Calculated properties

Crystal & Case & Functional & Remark & Result \\
\hline
a-InGaZnO (In:Ga:Zn = 3:2:1) & O atom (neighbours Zn at 2.02 Å (which has 4 O), In at 2.20 Å (5 O), In at 2.26 Å (4 O), In at 2.28 Å (6 O); 2.2 Å from the defect) at an O vacancy (charge +1; the missing O was bonded to 3 In and 1 Ga; nearest metals In at 1.6 Å, Ga at 2.0 Å, In at 2.5 Å, In at 2.7 Å and Zn at 3.3 Å) & HSE06 on r2SCAN geometries & a learned potential made the glass; it may ionize in a larger cell; this form is never the stable one in HSE06 & s-channel spin population in the atom's projector augmented-wave sphere 0.012 electrons; atomic p spin population (PAW sphere) 0.015 electrons \\
B_Al at the 180° domain wall parallel to (21$\bar{3}$0) in hexagonal wurtzite AlN & an IDB* with a kink every 2½ cells, whose step moves those kinks, at -2% biaxial strain across the polar axis, charge 0, one defect per 81 Å² of wall & r2SCAN on r2SCAN+rVV10 geometries & not checked against measurements & activation energy for the domain wall to step through the defect (easier direction) 0.836 eV; activation energy for the domain wall to step through the defect (harder direction) 0.840 eV; overall activation energy for the domain wall to cross the defect, easier direction 1.556 eV; overall energy barrier for the domain wall to pass the defect, harder direction 1.556 eV; pristine-wall migration barrier for the same area of wall 1.248 eV \\
adsorbate-free Al(111) & surface Al atom (bonded to 6 Al, and to N of the adsorbate; 0.3 Å above the adsorbate-free surface's top heavy atom) beside the adsorbed product of the step SiMe3* → SiMe2* + Me* (earlier: SiMe3(NMe2) dissociates at its bond to NMe2), coverage 0.91 per nm² & r2SCAN on r2SCAN+rVV10 geometries & the product may have lower forms & ground-state partial charge on Al from Bader analysis 0.74 e; q$_{Bader}$(Al) with the core hole (hole charge included) -0.40 e \\
vapor-phase ligand metathesis of ScBr$_3$ with AlH$_3$ giving ScHBr$_2$ and AlH$_2$Br & - & collision-limit rate theory on PW6B95-D3(BJ)//ωB97X-D3(BJ) & not checked against measurements; no saddle was found, and the real rate may be far lower; the pair may be trapped as a complex & log10 rate constant (upper bound, cm3 molecule-1 s-1, 100 °C, high-P limit) -16.6; log10 rate constant (upper bound, cm3 molecule-1 s-1, 200 °C, high-P limit) -14.7; log10 rate constant (upper bound, cm3 molecule-1 s-1, 300 °C, high-P limit) -13.4; log10 rate constant (upper bound, cm3 molecule-1 s-1, 400 °C, high-P limit) -12.4 \\